DFT results

Crystal & System & Functional & Remark & Shortest bond length Ta-Ta [Å] & Longest bond length Ta-Ta [Å] & Shortest bond length Ta-F (to the adsorbate) [Å] & Longest bond length Ta-F (to the adsorbate) [Å] \\
\hline
clean Ta(110) & surface Ta atom (bonded to 10 Ta, and to 2 F of the adsorbate; level with the adsorbate-free surface's top heavy atom) beside reacted ClF3 (split into Cl (on Ta) and 3 × F (on Ta)), adsorbed at a surface density of 0.81 × 10¹⁴ per cm² & r²SCAN+rVV10 & other products may be lower & 2.76 & 3.34 & 2.18 & 2.20 \\